Calculated properties

| Compound | System | Functional | Shortest O–Ru bond length between adsorbate and surface [Å] | C–H bond length in the adsorbate [Å] | Length of the C–C bond in the adsorbed state [Å] | C–O bond length in the adsorbate [Å] | O–H bond length in the adsorbate [Å] |
|---|---|---|---|---|---|---|---|
| CH3CH2OH on Ru(0001) with 1.3 hfac nm⁻² preadsorbed | 1.59 nm² cell, hfac: hexafluoroacetylacetonate | rev-vdW-DF2 | 2.12 | 1.10 | 1.51 | 1.45 | 1.00 |